First-principles data

Within DFT-PBE, the (11-20) surface of LaLuO3 (P3m1) (5.6 Å film) is found to have a γ_surf of 1.11 J m-2.